Simulation summary

RPBE + defect scattering theory predicts that substitutional C on the Si site in Mo₅Si₃ [I4/mcm, #140] (Si(8h)) (remark: not checked against measurements) has a direction-averaged residual resistivity per atomic percent in the dilute limit of 33.6 μΩ cm per at.%. rev-vdW-DF2 gives AlH₃Cl* → AlH₃* + Cl* on Al/Sc-terminated Al₃Sc(111) (remark: this method missed its lab check) an activation energy from the adsorbed reactant of 0.25 eV. rev-vdW-DF2 gives atomic Al adsorbed on Al-terminated Al3Ti(110) a minimum Al(ads)-Al(surf) bond distance of 2.64 angstrom. r2SCAN+rVV10 gives tetragonal (P42/nmc) ZrO2 with Sr on 3.12% of the cation sites and W on 3.12% of the cation sites (stress-free, one quasi-random Zr30SrWO64 cell) a mean Bader charge on Sr atoms of 1.59 e, a mean Bader charge on Zr atoms of 2.70 e, a mean Bader charge on W atoms of 3.09 e and a mean Bader charge on O atoms of -1.34 e. DFT (r2SCAN) gives substitutional S on the O site in α-quartz SiO₂ [P3₂21, #154] (N↑ − N↓ equivalent to 1 μB at q = +1 and 0 μB at q = 0) (remark: such values missed their lab check) a structural relaxation energy of the q = +1 state from the atomic positions of the q = 0 state of 0.88 eV, a SHR in charge state +1, from the geometry of charge state 0 of 16, an effective mode energy in charge state +1, one-dimensional +1/0 configuration coordinate of 40 meV, a structural relaxation energy of the q = 0 state from the atomic positions of the q = +1 state of 1.02 eV, a SHR in charge state 0, from the geometry of charge state +1 of 18 and an effective mode energy in charge state 0, one-dimensional +1/0 configuration coordinate of 45 meV. DFT (r2SCAN) predicts that an In atom (neighbours O at 2.11, 2.14, 2.15, 2.17 and 2.18 Å; nearest metal Ga at 3.17 Å; 2.36 Å from the defect) at an O vacancy (charge +2; the missing O was bonded to 4 In; nearest metals In at 2.1 Å, In at 2.4 Å, In at 2.5 Å, In at 2.6 Å and Zn at 3.7 Å) in amorphous mixed oxide of indium, gallium and zinc in the atomic proportions 5:1:3 (remark: such values missed their lab check, which had only other elements; a learned potential made the glass) has an indium-115 quadrupolar coupling C_Q of -124 MHz and a quadrupolar asymmetry of 0.59. ωB97X-D3(BJ) predicts that the transition state of the gas-phase reaction Si(CH3)2(N(CH3)2)2 + SiH3OH → Si(CH3)2(OSiH3)(N(CH3)2) + HN(CH3)2 (singlet path; second reactant: a molecular model of a lone silanol, in its smallest model; surface modeled: silica) has a length of the breaking Si–N bond of 1.90 angstrom, a Mayer bond order (MBO) of the Si–N bond being broken of 0.74, a length of the breaking H–O bond of 1.52 angstrom, a Mayer bond order (MBO) of the H–O bond being broken of 0.20, a forming Si–O bond length of 2.38 angstrom and a Mayer's bond order for the nascent silicon-oxygen bond of 0.28. hybrid DFT (HSE06) gives Sn substituting for Ga, with H added, near the a-HfO₂/a-InGaZnO₄ interface (6.2 Å from interface 1 on the amorphous InGaZnO₄ side) (remark: one site in one model; this method missed its lab check) an isotropic HFCC (119Sn) of the atom with the largest spin population, charge state +1 of -16031.1 MHz. r2SCAN+rVV10 gives one He atom in borophosphosilicate glass with three B and two P to 14 Si (modelled as Si28B6P4O75) (at one cell's bottleneck, in a ring of 4 Si, 1 B, 2 P and 7 O atoms, centred 2.03 Å from the nearest atom of the undisturbed glass, closest contact He to O 2.33 Å) (remark: not checked against measurements; the glass is a bond-switching model) a permeation energy barrier ΔE_perm (top of the easiest pathway through the glass, with the free gas as zero) of 0.34 eV, an energy barrier for diffusion along the easiest path through the glass (highest point minus lowest-energy site) of 0.38 eV and a zero-point energy correction to the permeation barrier of 0.05 eV. DD-r2SCAN predicts that Nb on Mg's site in MgO [Fm-3m] (in its lowest form at each charge) (remark: the supercell may bias an open shell's anisotropy; not checked against measurements) has a lowest of the three principal elastic dipole components, charge +1, Fermi level pinned to the VBM (positive = lattice dilation) of 7.1 eV, an intermediate principal value of the elastic dipole tensor (positive = expansive) for charge state +1, Fermi level at the VBM of 7.1 eV and a P1 in the +1 charge state for EF = Ev (elastic dipole principal values ordered P1 ≥ P2 ≥ P3, positive for dilatation of the crystal) of 9.6 eV. transition-state theory with Eckart tunneling on PW6B95-D3(BJ)//ωB97X-D3(BJ) gives the gas-phase protolysis TiCpCl3 + CH3OH → Ti(CH3O)CpCl2 + HCl (remark: the same calculation in ωB97M-V missed its lab check on rates) a decadic logarithm of the reaction rate constant in cm³ per molecule per second at 100 °C in the high-pressure limit of -20.8, a decadic logarithm of the reaction rate constant in cm³ per molecule per second at 200 °C in the high-pressure limit of -19.7, a decadic logarithm of the reaction rate constant in cm³ per molecule per second at 300 °C in the high-pressure limit of -18.9 and a decadic logarithm of the reaction rate constant in cm³ per molecule per second at 400 °C in the high-pressure limit of -18.4. DFT (r2SCAN) gives an added Mo atom in a-Ru₇₀Ta₃₀ (initial guess: largest voids, structure relaxed, mean across sites) (remark: not checked against measurements; a learned potential made the glass) a solution energy relative to bulk Mo of 0.29 eV. DFT (r2SCAN) predicts that substitutional B on the Si site next to a vacant N site in β-Si₃N₄ (lowest-energy configuration for each charge state) (remark: not checked against measurements) has a transition level ε(+2/0) measured from the VBM of 0.52 eV, a pressure coefficient of ε(+2/0) − EV of -25 meV/GPa and a linear pressure coefficient of E_CBM − ε(+2/0) of 39 meV/GPa. DFT (r2SCAN) predicts that a missing germanium atom near the interface of pseudomorphic Si₀.₅Ge₀.₅ on Si(001) (4.9 angstroms inside the Si₀.₅Ge₀.₅ from interface 1, at a site with 2 Ge and 2 Si bonds) (remark: one site in one model; the same calculation in HSE06 missed its lab check) has a trap energy ET − EV for the 0/-1 transition, with respect to the Si₀.₅Ge₀.₅ valence band of 0.18 eV and a trap energy ET − EV for the -1/-2 transition, with respect to the Si₀.₅Ge₀.₅ valence band of 0.30 eV. rev-vdW-DF2 gives a single Ti adatom on bare tetragonal W2N(001), of the β-Mo2N type (remark: the surface is metastable, as it has a lower form) a shortest interatomic distance to W at the top of the lowest hopping barrier of 2.42 angstrom, a vertical distance above the clean surface's outermost atom at the saddle of the minimum-barrier hop of 1.60 angstrom, a net atomic charge from Bader analysis at the saddle of the easiest hop of 0.75 e and an unsigned Hirshfeld spin moment of the adatom in the transition state for the easiest hop of 0.00 Bohr magnetons. harmonic transition-state theory on rev-vdW-DF2 predicts that O₂ dissociation (O₂* → 2 O*) on Ru(0001) with 2.9 preadsorbed C₂H₅ per nm² (1.02 nm² surface supercell) (remark: this method missed its lab check on clean surfaces' barriers; the layer rearranges into a higher form than its reference, and a lower one may exist; the search may have missed a lower arrangement of the layer; any barrier to entering the layer is left out; no saddle, as the path falls straight to the products) has a log10 of the reactive uptake coefficient at 300 °C, excluding site blocking by the layer of 0.0. transition-state theory on HSE06-D3(BJ)//r2SCAN+rVV10 (no better than guessing on published processes) predicts that the initial uptake of HfCl4 after the inhibitor trimethoxy(propyl)silane (100 Pa; a full layer wherever it stays) on native molybdenum oxide, modeled as amorphous MoO₃ with 4.1 OH groups per nm², compared with amorphous SiO₂ with 4.1 OH groups per nm² (precursor pressure of 10 Pa) (remark: r2SCAN+rVV10 missed its lab check on sticking probabilities; first steps on ideal surfaces, not a film's selectivity; one patch of a glass that a learned potential made; the slab has a lower form; this approach missed its lab check on selectivity; uptake on oxidised Mo is rough) has a log10 of the uptake rate on oxidised Mo over that on SiO₂ at 150 °C of -0.2, a log10 of the uptake rate on oxidised Mo over that on SiO₂ at 250 °C of -0.4 and a log10 of the uptake rate on oxidised Mo over that on SiO₂ at 350 °C of -0.7. r2SCAN+rVV10 predicts that one He atom in hydrogenated amorphous silicon nitride (SiN:H) with 20% H (modelled as Si44N62H26) (at one cell's bottleneck, in a ring of 10 Si and 10 N atoms, centred 1.69 Å from the nearest atom of the undisturbed glass, closest contact He to H 1.94 Å) (remark: not checked against measurements; the glass is a bond-switching model) has a permeation energy barrier ΔE_perm (top of the easiest pathway through the glass, with the free gas as zero) of 0.33 eV, an energy barrier for diffusion along the easiest path through the glass (highest point minus lowest-energy site) of 0.37 eV and a zero-point energy correction to the permeation barrier of 0.04 eV. rev-vdW-DF2//r2SCAN+rVV10 gives an inhibitor layer of aniline (bound by aniline + OH* → C6H6N* + H2O) on ZnO(0001) (wurtzite, hydroxylated, bridging OH 5.6/nm²) (1.44 nm² surface unit cell) (remark: r2SCAN+rVV10 missed its lab check on layers' densities and losses; the full layer is unfavourable at 200 °C and 100 Pa) an incremental reaction energy per molecule from 4.2 to 4.9 molecules per nm² of 0.55 eV and an incremental reaction energy per molecule from 4.9 to 5.5 molecules per nm² of 1.49 eV. transition-state theory on rev-vdW-DF2//r2SCAN+rVV10 gives tricarbonyl(cycloheptatriene)molybdenum adsorbed on a full inhibitor layer of bis(dimethylamino)dimethylsilane (bound by SiMe2(NMe2)2 → SiC6H17N2* + ½ H2; 2.0 per nm²) on clean Mo(110) surface (1.54 nm² surface unit cell) (remark: not checked against measurements; it binds more strongly between the inhibitors; with estimated vibrations) a log10 k_des (k_des in s⁻¹) for desorption of the intact molecule at 150 °C of 12.2. PBEsol on r2SCAN geometries predicts that vacancy-mediated Ag diffusion in TiSi₂ [Fddd, #70] (substituting for Ti, as a complex with a vacant Ti site, axes ordered a < b < c) (remark: not checked against measurements) has a solute–vacancy binding energy (positive = attractive) of 0.44 eV. ωB97M-V//ωB97X-D3(BJ) gives the gas-phase dissociation Si(OH)(OtBu) → Si(OtBu) + OH (remark: not checked against measurements) a dissociation energy at 0 K of 5.37 eV. DFT (r2SCAN) gives interstitial H in Ti₂CN [I4₁/amd, #141] (most favorable position, H 1-fold coordinated by C) (remark: rough, from a coarse k-mesh) a defect relaxation volume of 2.8 Å^3. DFT (r2SCAN) gives a Si dangling bond (backed by three Si, a centre of the Pb family) near the interface of SiO2 on Si0.75Ge0.25(110) strained to Si (0.8 Å into the Si0.75Ge0.25 from interface 2) (remark: one site in one model; shallow levels aren't counted) a sole stable charge state within the Si₀.₇₅Ge₀.₂₅ band gap of 0.00 e. r2SCAN + T-matrix and Boltzmann transport predicts that La on Si's site in 3C-SiC [F-43m] (charge -1, no free-carrier scattering) (remark: this method missed its lab check on dopants that give free carriers; the defect's scattering is probably a little low; may not be converged in the phonon mesh) has a lattice contribution to the thermal conductivity at 300 K with 1 × 10¹⁷ defects per cm³ of 501 W/(m K), a lattice thermal conductivity κL (300 K, 1e18 defects/cm³) of 475 W/(m K), a lattice thermal conductivity (LTC) with 1 × 10^19 defects/cm^3 at T = 300 K of 371 W/(m K) and a lattice contribution to the thermal conductivity at 300 K with 1 × 10²⁰ defects per cm³ of 170 W/(m K). hybrid DFT (HSE06) gives interstitial Mn in zinc-blende GaAs (in the lowest-energy configuration along its migration path) (remark: the same calculation in r2SCAN missed its lab check) a relaxation volume at charge +2, Fermi level at the top of the valence band of 19.3 Å^3 and a relaxation volume in charge state +2 with the Fermi level at the conduction band minimum of 56.8 Å^3. rev-vdW-DF2//r2SCAN+rVV10 predicts that the reaction MoO2Cl2 → MoO2Cl* + Cl* at a full inhibitor layer of HCOOH (bound by HCOOH → CHO2* + ½ H2; 5.6 per nm²) on clean TiN(100) (1.78 nm² surface unit cell) (remark: not checked against measurements; from a constrained structure, not a true saddle; the inhibitors move aside, over an unknown barrier) has an ETS − E(separated reactants) of 1.50 eV, an Ea from the adsorbed state of 1.97 eV and a shift of the transition-state energy by the inhibitor, inhibited less uninhibited surface, each at its best site of 4.76 eV. r2SCAN + Boltzmann transport with a constant mean free path gives PdZr₂Sb₃ [P-4m2, #115] (r2SCAN-relaxed structure) (remark: not checked against measurements) a three-axis average of the transverse orbital MR at a field-mean free path product of 100 T nm of 3.2 %, a three-axis average of the transverse orbital MR at a field-mean free path product of 1000 T nm of 87 %, a longitudinal orbital magnetoresistance Δρ/ρ at Bℓ = 100 T nm, averaged over three axes of 1.3 % and a longitudinal orbital magnetoresistance Δρ/ρ at Bℓ = 1000 T nm, averaged over three axes of 12 %. PBE0-D3(BJ)//ωB97X-D3(BJ) predicts that gaseous SeCl4 (name: selenium tetrachloride) (remark: this method's mean absolute error is over its lab check's limit) has an adiabatic electron affinity of 3.68 eV. transition-state theory on ωB97M-V//r2SCAN+rVV10 gives the reaction O-H* + SnI4 → O-SnI3* + HI (first ligand exchange) on hydroxylated β-Ga₂O₃(010) surface (5.8 terminal OH nm⁻², 5.8 bridging OH nm⁻²) (surface cell area 1.37 nm²) (remark: r2SCAN+rVV10 missed its lab check on barriers; a higher saddle may lie on the way; the products lie above the transition state) a log10(k/s⁻¹) from an intermediate at 100 °C of 2.1, a log10(k/s⁻¹) from an intermediate at 200 °C of 4.4, a log10(k/s⁻¹) from an intermediate at 300 °C of 6.0 and a log10(k/s⁻¹) from an intermediate at 400 °C of 7.0. r2SCAN ΔSCF on r2SCAN+rVV10 geometries predicts that GaN(10-10), with one NH2 on each top Ga and one H on each top N (remark: its lab check passed, but had no case like this; its calibration, in a metal, may not carry over) has a Ga 2p3/2 binding energy (interior line, about 6 Å deep, referenced to the vacuum level, calibrated to one measured line) of 1121.02 eV. DD-RSH-CAM gives Ge on Sb's site in rhombohedral Sb2Te3 [R-3m] (remark: this method missed its lab check) a most positive thermodynamically stable charge state of 0.00 e and a lowest stable charge state of -1 e.